Simulation summary

Task: estimate the scalar-relativistic CCSD(T) result for a pair of neutral Cr and Tl atoms in vacuum (lowest electronic state found, head-on collision, by centre-of-mass energy) (remark: not checked against measurements; lacks spin-orbit coupling, which matters here).
Answer: internuclear separation at closest approach for E = 1 eV 2.130 Å, internuclear separation at closest approach for E = 3 eV 1.982 Å, internuclear separation at closest approach for E = 10 eV 1.726 Å and internuclear separation at closest approach for E = 100 eV 1.149 Å

Task: estimate the scalar-relativistic CCSD(T) result for a pair of neutral F and Mg atoms in vacuum (lowest electronic state found, head-on collision, by centre-of-mass energy) (remark: not checked against measurements).
Answer: internuclear separation at closest approach for E = 1 eV 1.292 Å, internuclear separation at closest approach for E = 3 eV 1.245 Å, internuclear separation at closest approach for E = 10 eV 1.136 Å, internuclear separation at closest approach for E = 30 eV 0.979 Å, internuclear separation at closest approach for E = 100 eV 0.717 Å and internuclear separation at closest approach for E = 300 eV 0.4917 Å

Task: estimate the scalar-relativistic LDA result for a pair of neutral Br and Pb atoms in vacuum (lowest electronic state found, head-on collision, by centre-of-mass energy) (remark: not checked against measurements).
Answer: internuclear separation at closest approach for E = 300 eV 0.961 Å, internuclear separation at closest approach for E = 1000 eV 0.713 Å and internuclear separation at closest approach for E = 3000 eV 0.519 Å

Q: What does scalar-relativistic r2SCAN give for a pair of neutral B and Ne atoms in vacuum (lowest electronic state found, head-on collision, by centre-of-mass energy) (remark: not checked against measurements)?
A: The internuclear separation at closest approach for E = 1 eV is 1.711 Å, the internuclear separation at closest approach for E = 3 eV is 1.324 Å, the internuclear separation at closest approach for E = 10 eV is 1.003 Å, the internuclear separation at closest approach for E = 30 eV is 0.786 Å, the internuclear separation at closest approach for E = 100 eV is 0.578 Å and the internuclear separation at closest approach for E = 300 eV is 0.4004 Å.

Task: estimate the scalar-relativistic PBE0 result for a pair of neutral As and Rb atoms in vacuum (lowest electronic state found, head-on collision, by centre-of-mass energy) (remark: not checked against measurements).
Answer: internuclear separation at closest approach for E = 1000 eV 0.615 Å and internuclear separation at closest approach for E = 3000 eV 0.4304 Å

Q: What does scalar-relativistic ωB97M-V give for a pair of neutral Ti and W atoms in vacuum (lowest electronic state found, head-on collision, by centre-of-mass energy) (remark: not checked against measurements)?
A: The internuclear separation at closest approach for E = 300 eV is 0.837 Å, the internuclear separation at closest approach for E = 1000 eV is 0.621 Å and the internuclear separation at closest approach for E = 3000 eV is 0.445 Å.

Task: estimate the scalar-relativistic MP2 result for a pair of neutral Cl and Mn atoms in vacuum (lowest electronic state found, head-on collision, by centre-of-mass energy) (remark: not checked against measurements; less sure, as one determinant describes the pair poorly).
Answer: internuclear separation at closest approach for E = 1 eV 1.657 Å and internuclear separation at closest approach for E = 3 eV 1.578 Å

Task: estimate the scalar-relativistic CCSD(T) result for an isolated pair of neutral Ar and Re atoms (lowest electronic state found, head-on collision, by centre-of-mass energy) (remark: not checked against measurements; lacks spin-orbit coupling, which matters here).
Answer: internuclear separation at closest approach for E = 1 eV 2.462 Å, internuclear separation at closest approach for E = 3 eV 2.053 Å, internuclear separation at closest approach for E = 10 eV 1.684 Å, internuclear separation at closest approach for E = 30 eV 1.382 Å and internuclear separation at closest approach for E = 100 eV 1.082 Å

Q: What does scalar-relativistic LDA give for an isolated pair of neutral Li and Ge atoms (lowest electronic state found, head-on collision, by centre-of-mass energy) (remark: not checked against measurements)?
A: The internuclear separation at closest approach for E = 1000 eV is 0.2716 Å and the internuclear separation at closest approach for E = 3000 eV is 0.1615 Å.

Task: estimate the scalar-relativistic Hartree-Fock result for an isolated pair of neutral K and Tl atoms (lowest electronic state found, head-on collision, by centre-of-mass energy) (remark: not checked against measurements).
Answer: internuclear separation at closest approach for E = 300 eV 0.883 Å, internuclear separation at closest approach for E = 1000 eV 0.638 Å and internuclear separation at closest approach for E = 3000 eV 0.447 Å

Q: What does scalar-relativistic Hartree-Fock give for an isolated pair of neutral Na and Au atoms (lowest electronic state found, head-on collision, by centre-of-mass energy) (remark: not checked against measurements)?
A: The internuclear separation at closest approach for E = 1000 eV is 0.544 Å and the internuclear separation at closest approach for E = 3000 eV is 0.3738 Å.

Q: What does scalar-relativistic CCSD(T) give for a pair of neutral P and Lu atoms in vacuum (lowest electronic state found, head-on collision, by centre-of-mass energy) (remark: not checked against measurements; less sure, as one determinant describes the pair poorly)?
A: The internuclear separation at closest approach for E = 30 eV is 1.309 Å.